Formula & Symmetry & System & Theory & Result \\
\hline
pseudo-scheelite CsO₄I & - & (001) surface plane, d_slab = 7.2 Å & HSE06 & γ_surf 0.09 J m⁻² \\
MgTiF6 & Fm-3m & Au substituting for Mg, 1 in 8 & r²SCAN & energy of substitution 9.50 eV \\
scandium indium oxide (Sc₄In₂O) & No. 139 & (001) surface plane, d_slab = 22.6 Å & HSE06 & electronic density of states near the Fermi level (within about 0.2 eV) 0.272 states/eV per atom \\
hafnium titanium nickel silicide (HfTiNi₂Si₂) & No. 160 & (112̄0) surface plane, d_slab = 4.0 Å & PBEsol & ionization potential (IP) 4.00 eV \\